Simulation summary

formula; symmetry; theory; formation energy per atom [eV atom⁻¹]
CaNiSi; No. 62; r2SCAN meta-GGA; -0.51